First-principles data

Compound  Symmetry  Case  experiment  Functional  Remark  Ionization potential [eV]
Li2AgAsS4  I-42m  (100) surface, 5.5 Å film  -  HSE06  -  6.6
ScBiTe3  R3m  2D sheet, 1 layer  -  LDA  doubtful  6.1
Na2SrCoO4(100) slab  I-4  5.7 Å film  -  PBEsol  -  4.8
Sb2OS2 (antimony oxysulfide)  Cmc21  (100) surface, 7.7 Å film  -  PBEsol  doubtful: the cells may differ in a second way, such as a distortion that only some of them made, so their differences needn't come from the stated change  5.1
Si (silicon)  C2/m  (010) surface, 7.7 Å film, hydrogen-capped  -  HISS  -  6.1
Rb2Pt3S4(110) slab  Fmmm  5.5 Å film  -  HSE06  -  3.7
CdTe (cadmium telluride)  Pnma  (001) surface, 7.7 Å film  CdTe (F-43m): ionisation energy = 5.9 eV (sum of gap and electron affinity)  HSE06  doubtful: the cells may differ in a second way, such as a distortion that only some of them made, so their differences needn't come from the stated change  6.0
CaZnAsH  R-3m  (11-20) surface, 8.2 Å film  -  r2SCAN  -  4.3
Na2HgSnSe4(100) slab  I-4  6.7 Å film  -  HSE06  -  6.5
Na3Ba3As2Bi  -  (10-10) film, about 7 Å thick (on the ordered crystal's own axes), with Ca for the outermost Ba  -  HSE06  -  3.2
Sn2TeS6  P-31m  sheet, 4 layers  -  revTPSS  -  6.0
YAlCO  R-3m  (11-20) surface, 5.2 Å film  -  HSEsol  -  3.6